First-principles data

According to hybrid DFT (HSE06), triclinic MgBeGa2Te5 in P1 has a calculated least direct gap of 2.33 eV.

At the hybrid DFT (HSE06) level, BiIrSe2S in Pnma shows a calculated least direct gap of 1.72 eV.

At the hybrid DFT (HSE06) level, rhombohedral SrZr(BO3)2 in R-3 shows a calculated least direct gap of 6.52 eV.

At the hybrid DFT (HSE06) level, orthorhombic MoB2O6 in Pmn21 shows a calculated least direct gap of 4.36 eV.

At the hybrid DFT (HSE06) level, orthorhombic mercury sulfide (HgS) in Pnma shows a calculated least direct gap of 2.86 eV. Measurements on HgS (P3121) find a band gap of 2.1 eV (red form).

According to hybrid DFT (HSE06), tetragonal Be4GaNTe4 in I-4 has a calculated least direct gap of 2.62 eV.

At the hybrid DFT (HSE06) level, monoclinic Li4Sr3Si2N6 in C2/m shows a calculated least direct gap of 3.34 eV.

According to hybrid DFT (HSE06), NaInS2 in P2/m has a calculated least direct gap of 1.37 eV.